Simulation summary

Formula  Symmetry  Functional  Atomic volume [Å3/atom]
Mg2Y3Hf  P4/mmm  MACE-MPA-0 (machine-learned potential)  27.4
MgZn4SeTe4  Imm2  PBEsol  27.7